compound	case	functional	remark	result
surface reaction Al(CH₃)ClF_ads → Al(CH₃)Cl_ads + F_ads on IrAl(110), Al/Ir termination	-	r²SCAN+rVV10//rev-vdW-DF2	this method puts whole depositions too far uphill	ΔEr (each adsorbed species calculated separately) 0.98 eV
hydroxylated monoclinic ZrO2(-111), with 4.5 bridging OH per nm²	reaction [C2H5O]* + Hf(NMe2)4 → NMe2* + [C2H5O]Hf(NMe2)3 (Hf(NMe2)4 = tetrakis(dimethylamido)hafnium) at a full inhibitor layer of ethanol (bound by EtOH + OH* → C2H5O* + H2O; 4.5 per nm²), less one molecule per cell,, 1.33 nm² cell	rev-vdW-DF2//r²SCAN+rVV10	not checked against measurements	reaction energy between isolated reactants and isolated products 1.87 eV
cyclo[C(CHCH₂)CCHCHCH]* → cyclo[C(CHCH₂)CCCHCH]* + H* on Ru(101̄5)	-	r²SCAN+rVV10//rev-vdW-DF2	not checked against measurements	ΔEr (each adsorbed species calculated separately) 0.08 eV
Si(111) with one Cl on each top Si atom	etch step (*Si)3SiCl + Cl2(g) → (*Si)2SiCl2 + *SiCl (Cl2 breaking the Si-Si back bond), surface unit cell of 1.15 nm²	HSE06-D3(BJ)//r²SCAN+rVV10	not checked against measurements; a ligand bridges two atoms, which the equation doesn't show	ΔE_rxn (separated reactants → product) 1.02 eV
surface reaction Al(CH₃)₂Cl(ads) + CoCl₂(ads) → Al(CH₃)₂Cl₂(ads) + CoCl(ads) on Al/Co-terminated CoAl(110)	-	r²SCAN+rVV10//rev-vdW-DF2	this method puts whole depositions too far uphill; the energy of spin polarization is rev-vdW-DF2's; a bond is so stretched that an adsorbate may be little more than its pieces; a pose with a barely broken bond is lower; the program warned about an electronic state; the slab's lower magnetic state isn't used	ΔEr (each adsorbed species calculated separately) -0.60 eV
reaction Al(C2H5)(EtCp)* → Al(C2H5)* + (EtCp)* on Al/Ni-terminated NiAl(110)	-	optB88-vdW//rev-vdW-DF2	this method puts whole depositions too far uphill	ΔEr (each adsorbed species calculated separately) 0.15 eV
Langmuir–Hinshelwood step Al(CH₃)₂* + MoCl₅* → Al(CH₃)₂Cl* + MoCl₄* on Mo(110)	-	RPBE//rev-vdW-DF2	this method puts whole depositions too far uphill	ΔEr (each adsorbed species calculated separately) -0.82 eV
reaction MoCp2* + H* → Mo(Cp)* + CpH* on Si-terminated tetragonal MoSi2(112)	-	r²SCAN+rVV10//rev-vdW-DF2	this method puts whole depositions too far uphill	ΔEr (each adsorbed species calculated separately) -2.22 eV